DFT results

## V_Si near the interface of Si0.5Ge0.5 grown pseudomorphically on Si(001), site with 4 bonded Si neighbours, 7.5 Å into Si from interface 1
HSE06 hybrid DFT results
remark: one site in one model; one charge is only metastable; this method missed its lab check
ET,vert(+1→0) − EV(Si0.5Ge0.5): -0.19 eV
E_rel (q: +1 → 0, after the vertical transition): 0.17 eV
ΔQ between the relaxed geometries of charge states +1 and 0: 5.7 amu^½ Å